DFT results

distorted cubic TaN(100) without adsorbates, Se atom (in HSe; bonded to H, and to 2 Ta of the surface) of reacted H2Se (split into HSe (on Ta) and H (on N)), at a coverage of 0.65/nm² | PBEsol ΔSCF on r2SCAN+rVV10 geometries (remark: not checked against measurements; the thin slab distorts; the surface is metastable, as it has a lower form; the slab is probably too thin, so it may be 0.4 eV off; other products may be lower) | XPS chemical shift of Se 3d5/2 vs. Se bonded to 2 H in H2Se(g) (adsorbate-free surface work function added) -4.17 eV